{"compound": "Ti3PbO7", "space_group": "#11", "method": "GW (G₀W₀@HSE06)", "median of the optical transition energies [eV]": 8.402}
{"compound": "InTiZrHf", "space_group": "#47", "method": "BEEF-vdW", "average DOS within approximately ±0.4 eV of the Fermi level [states/eV per atom]": 1.123, "enthalpy of mixing ΔH_mix from the P4/mmm end members HfTi2In and HfZr2In [meV/atom]": 9.589}
{"compound": "PtCoGe4 (11-20) surface", "space_group": "#166", "system": "film 6.1 angstroms in thickness", "method": "PET-OMat-S (machine-learned potential)", "surface energy per unit area [J/m^2]": 0.9}
{"compound": "LaCu10In", "space_group": "Pmmm", "system": "neutral Cu vacancy (site 1 of 5), 24-atom cell, from the pure elements", "method": "PET-OMat-S (machine-learned potential)", "energy of formation [eV]": 0.6}
{"compound": "Al5Pt4Rh (101) surface", "space_group": "#83", "system": "film 11.3 angstroms in thickness", "method": "r²SCAN", "mean nearest-neighbour distance [angstrom]": 2.500, "height difference between the highest and lowest nuclei in the film [angstrom]": 10.55, "shortest interatomic contact [angstrom]": 2.425}
{"compound": "SnGeSe2", "system": "nanosheet", "method": "LDA", "E_vac − E_CBM [eV]": 3.7}
{"compound": "Ga8Sr3", "space_group": "#2", "system": "neutral Ga vacancy (site 2 of 4), simulation box of 44 atoms", "method": "HSE", "average DOS within approximately ±0.4 eV of the Fermi level [states/eV per atom]": 0.338}
{"compound": "LiRhSe2", "space_group": "P-3m1", "system": "(10-10) surface, 13.0 Å film", "method": "GGA-PBEsol", "surface energy per unit area [J/m^2]": 0.8}
{"compound": "Al3Ga2BSb2As4", "space_group": "#8", "method": "MACE-MPA-0 (machine-learned potential)", "formation energy [eV/atom]": -0.1}
{"compound": "2H-TaSe2", "space_group": "#194", "system": "substitutional Sc impurity at the Ta site, site fraction 1/8", "method": "r²SCAN", "remark": "doubtful: it includes the strain energy of another functional's geometry", "ΔE_sub [eV]": -1.3}
{"compound": "ZnPtHfMg", "space_group": "#216", "system": "neutral Hf antisite on the Mg site, simulation box of 32 atoms", "method": "GGA-PBEsol", "average DOS within approximately ±0.4 eV of the Fermi level [states/eV per atom]": 0.370}
{"compound": "Al12Mo", "space_group": "#204", "system": "neutral native Al interstitial, simulation box of 52 atoms", "method": "optB88-vdW", "remark": "doubtful", "average DOS within approximately ±0.4 eV of the Fermi level [states/eV per atom]": 0.318}
{"compound": "La3CSb (10-10) surface", "space_group": "#194", "system": "film 18.1 angstroms in thickness", "method": "r2SCAN+SOC", "average DOS within approximately ±0.2 eV of the Fermi level [states/eV per atom]": 1.017}
{"compound": "wurtzite GaP", "space_group": "P63mc", "system": "Ir substituting for Ga, 1 in 18", "method": "SG4", "ΔE_sub [eV]": 1.8}
{"compound": "ZnIr2Y3Mg3", "space_group": "#157", "method": "HSE", "average DOS within approximately ±0.4 eV of the Fermi level [states/eV per atom]": 0.527}
{"compound": "rutile GeO2", "space_group": "P42/mnm", "system": "Co substituting for Ge, 1 in 8", "method": "GGA-PBEsol", "M_tot per cell [μ_B]": 1, "largest local spin magnetic moment μ_spin [μ_B]": 0.663}